Computed values

## Ti7AlO12 (space group P1, triclinic)
PBEsol results
remark: doubtful
energy of mixing from Al2O3 and Ti2O3 in the Pbcn structure: 23.15 meV/atom

## TiAlO3 (space group Pnma, orthorhombic)
r2SCAN results
remark: doubtful: the reference from which the result counts may be unsound
energy of mixing from Al2O3 and Ti2O3 in the Pbcn structure: 18.31 meV/atom